Simulation summary

With r²SCAN, we obtain for Rh substituting for Si in Ta2Si (I4/mcm) (1 in 8) a lattice parameter a of 6.206 Å, a cell length c of 5.037 Å, a ⟨d⟩ from the doped site to its 10 NNs of 2.625 Å and a relative variation of the volume per atom of 1.001 %.

With HSE, we obtain for the (110) surface plane of GaAsO4 (#20) (5.0 Å thin film) a calculated minimum direct energy gap of 5.580 eV.

With LDA, we obtain for a Ga_{Al} center in rhombohedral perovskite LaAlO3 (1-in-8 replacement) (remark: doubtful: it includes the strain energy of another functional's geometry) an energy of substitution of 3.47 eV.

With r²SCAN, we obtain for the (101) surface plane of Y5RhPd4 (#123) (10.1 Å thin film) a density of states N(E) averaged over approximately E_F ± 0.2 eV of 0.535 states/eV per atom.

With MS0, we obtain for a slab model of the (001) surface of Y2NiSi2 (thickness ≈ 9 Å, indices referred to the ordered cell) a density of states N(E) averaged over approximately E_F ± 0.2 eV of 0.390 states/eV per atom.

With PET-MAD-S 1.6 (machine-learned potential), we obtain for the (10-10) surface plane of Zr4CN3 (#164) (13.8 Å thin film) an E_surf of 2.40 J/m^2.

With r²SCAN, we obtain for the (001) surface plane of Sc5S2 (#15) (12.4 Å thin film) an average nearest-neighbour interatomic distance of 2.585 Å, an extent of the slab's atomic coordinates along the surface normal of 11.25 Å and a minimum nearest-neighbour distance of 2.534 Å.

With GGA-PBEsol, we obtain for a neutral V_{Y} center in Y2Ir3PtSi4 (#115) (supercell size: 30 atoms, reference: pure elements) a defect formation energy of 4.60 eV.